full-Heusler Mn₂VSi, j: 1.2, double counting: fixed, bands: r2scan, kelvin: 600 by r2SCAN+DMFT at 600 K with J = 1.2 eV and a fixed double counting -> proportion of states on the magnetic ions at the poorer edge of the DMFT band gap, defined as 0 if the gap is absent or set by a broad band 0.00 %
Sc₂Co₂Ru₂SnSb [P4mm] by DFT-r2SCAN -> net spin moment 0.00 μB/atom
BiMnRhSe₄ [P2₁/m] by r2SCAN+rVV10 -> average volume per atom 24.2 Å^3/atom
V₂NiCuSi₂ [Pmc2₁] by DFT-r2SCAN -> average volume per atom 12.4 Å^3/atom